Simulation summary

With LDA, we obtain for SrCu₂O₃ (Cmmm) a calculated bandgap energy of 0.0 eV.

With OFR2, we obtain for TiAgAl₃ (P3m1) a density of states within about 0.2 eV of the Fermi energy of 0.617 states/eV per atom.

With r²SCAN, we obtain for RbTaBr₃ (P6₃/mmc) a formation energy from the elements of -1.2 eV per atom.

With LDA, we obtain for Pb₂SnZnS₄ (Pm) (at 4 GPa) a conduction-band effective mass of 0.42 m₀.

With SevenNet-0 (machine-learned potential), we obtain for GdY3Al4O12 (Pm) a bulk modulus K of 184 GPa.

Calculations on PdNi (Cmcm) (spins alternating (100) planes) with mBEEF (remark: doubtful: it includes the strain energy of another functional's geometry) yield an E − E(FM start) of 34.98 meV per Ni atom.

With MACE-MPA-0 (machine-learned potential), we obtain for Co₅Ni₂Si₂Ge₂ (P3m1) (remark: without LO-TO splitting) a highest Γ-point phonon frequency of 374 cm⁻¹.

Calculations on Ga₅AlP₂Sb₄ (C2) with HSE06 yield a calculated bandgap energy of 1.3 eV.

With r2SCAN+rVV10, we obtain for Mn₈Te₃Se₅ (Cm) (on the lattice of Zn8Te3Se5) a density of states within about 0.4 eV of the Fermi energy of 0.321 states/eV per atom, a near-EF spin polarization of -17.01 % and a largest on-site spin moment of 4.407 Bohr magnetons.

With r²SCAN, we obtain for CrFe₂Si₃ (Cmmm) a bulk modulus K of 165 GPa.

With MS1, we obtain for V₆CrGe (Pm3̄) (+1.2% uniaxial strain along [001]) a density of states within about 0.2 eV of the Fermi energy of 0.809 states/eV per atom.

Calculations on TaNb₂Mo₃ (I4/mmm) (I4/mmm order with 67% unlike pairs) with PBEsol yield a bulk modulus K of 237 GPa.